Simulation summary

SevenNet-l3i5 (machine-learned potential) gives Fe2BiSbO8 (space group Immm) (remark: not the ground state) a shear modulus (VRH average) of 67.44 GPa, a Young's modulus E in the Hill approximation of 177.7 GPa, a highest Γ-point phonon frequency of the simulation cell of 662.6 cm^-1, a ν_VRH of 0.317, a longitudinal acoustic velocity (polycrystalline average) of 6.213 km/s and a transverse wave speed cT in a polycrystalline solid of 3.214 km/s. r2SCAN meta-GGA gives Mg2La3Zn (space group Cmmm) a room-temperature resistivity of 98.3 μΩ cm.